[the Boltzmann equation for a metal (r²SCAN, scaled by Ziman's formula, with PBEsol's spin-orbit correction)] CaAuIn [Pnma]: ρph(77 K) from Ziman's formula (r2SCAN, with any SOC correction) = 6.71 micro-ohm cm
[the Boltzmann equation for a metal (r²SCAN, scaled by Ziman's formula, with PBEsol's spin-orbit correction)] HfTiN2 [P6_3/mmc], spin-orbit: if heavy: ρph(77 K) from Ziman's formula (r2SCAN, with any SOC correction) = 4.24 micro-ohm cm
[the Boltzmann equation for a metal (r²SCAN, scaled by Ziman's formula, with PBEsol's spin-orbit correction)] PaNi3 [P6_3/mmc]: ρph(77 K) from Ziman's formula (r2SCAN, with any SOC correction) = 3.85 micro-ohm cm
[the Boltzmann equation for a metal (r²SCAN, scaled by Ziman's formula, with PBEsol's spin-orbit correction)] PtAu [R-3m]: ρph(77 K) from Ziman's formula (r2SCAN, with any SOC correction) = 1.16 micro-ohm cm
[the Boltzmann equation for a metal (r²SCAN, scaled by Ziman's formula, with PBEsol's spin-orbit correction)] Rh4Sn3As [Pm]: ρph(77 K) from Ziman's formula (r2SCAN, with any SOC correction) = 8.10 micro-ohm cm
[the Boltzmann equation for a metal (r²SCAN, scaled by Ziman's formula, with PBEsol's spin-orbit correction)] Hf4GaGe [P4/mcc], spin-orbit: if heavy: ρph(77 K) from Ziman's formula (r2SCAN, with any SOC correction) = 5.84 micro-ohm cm
[the Boltzmann equation for a metal (r²SCAN, scaled by Ziman's formula, with PBEsol's spin-orbit correction)] Zr4AsTe5 [C2/m], spin-orbit: if heavy: ρph(77 K) from Ziman's formula (r2SCAN, with any SOC correction) = 34.60 micro-ohm cm
[the Boltzmann equation for a metal (r²SCAN, scaled by Ziman's formula, with PBEsol's spin-orbit correction)] HfZr2N [C2221], spin-orbit: if heavy: ρph(77 K) from Ziman's formula (r2SCAN, with any SOC correction) = 10.70 micro-ohm cm